Simulation summary

Calculations on InHgBi2Sb2 [Pm] with r2SCAN yield a ⟨d⟩ from the Sb site to its 6 NNs of 3.089 Å.

Calculations on LuInSb2O8 [Cm] with r2SCAN yield a ⟨d⟩ from the Sb site to its 6 NNs of 1.995 Å.

With r2SCAN, we obtain for Ca₂HfZrSb₄ [P2/m] a ⟨d⟩ from the Sb site to its 6 NNs of 3.047 Å.

Calculations on SbFeO₃ [Pm] with r2SCAN (remark: not the ground state) yield a ⟨d⟩ from the Sb site to its 6 NNs of 2.304 Å.

With rVV10, we obtain for SbSeCl [P21/m] a ⟨d⟩ from the Sb site to its 6 NNs of 2.882 Å.

Calculations on Sc₆Sb₂PS₃ [C2/m] with r2SCAN yield a ⟨d⟩ from the Sb site to its 6 NNs of 2.850 Å.